[r2SCAN] MnCo (space group P-6m2, no. 187): crystal density = 9.361 g/cm^3, mean nearest-neighbour distance = 2.412 Å, unit-cell parameter a = 2.441 Å, lattice parameter c = 3.915 Å, ⟨d⟩ from the Co site to its 12 NNs = 2.426 Å
[PBEsol] Ag4CuAu3Bi4 (space group I-42m, no. 121): crystal density = 12.50 g/cm^3, mean nearest-neighbour distance = 2.816 Å, unit-cell parameter a = 6.168 Å, lattice parameter c = 13.42 Å, ⟨d⟩ from the Bi site to its 9 NNs = 3.034 Å
[HSE06] Tl2MoO2S2 (space group C2/c, no. 15): crystal density = 5.441 g/cm^3, mean nearest-neighbour distance = 2.212 Å, unit-cell parameter a = 11.09 Å, lattice parameter b = 7.492 Å, lattice parameter c = 10.21 Å, conventional-cell β = 120.2 °
[r2SCAN+rVV10] SiSe2 (space group P6_3mc, no. 186): crystal density = 4.742 g/cm^3, mean nearest-neighbour distance = 2.464 Å, unit-cell parameter a = 3.485 Å, lattice parameter c = 12.39 Å, ⟨d⟩ from the Si site to its 6 NNs = 2.464 Å; vs expt.: SiSe2 (Ibam): density = 3.65 g/cm³
[HSE06] cubic Hf3N4, uniaxially strained by +1.5% along [110]: crystal density = 13.00 g/cm^3, mean nearest-neighbour distance = 2.187 Å, shortest Hf–X distance (X in the first shell) = 2.183 Å, longest center-to-vertex distance in the Hf coordination polyhedron = 2.524 Å, average transverse strain = -0.379 %; vs expt.: unstrained Hf3N4 (cubic (c-Hf3N4), I-43d): density = 13.06 g/cm³
[r2SCAN] Ta2Pd5RuSi4 (space group I4/mmm): crystal density = 10.71 g/cm^3, mean nearest-neighbour distance = 2.575 Å, unit-cell parameter a = 4.108 Å, lattice parameter c = 20.35 Å, average distance from Ru to its 13 nearest neighbors = 2.706 Å, average distance from Pd to its 13 nearest neighbors = 2.786 Å
[r2SCAN] Sc3Co (space group P6_3/mmc, no. 194): crystal density = 4.179 g/cm^3, mean nearest-neighbour distance = 2.700 Å, unit-cell parameter a = 6.482 Å, lattice parameter c = 4.233 Å, ⟨d⟩ from the Co site to its 12 NNs = 2.973 Å
[r2SCAN] CsAg2Cl3 (space group Immm): crystal density = 4.434 g/cm^3, mean nearest-neighbour distance = 2.772 Å, unit-cell parameter a = 4.500 Å, lattice parameter b = 5.593 Å, lattice parameter c = 13.54 Å, ⟨d⟩ from the Cs site to its 8 NNs = 3.590 Å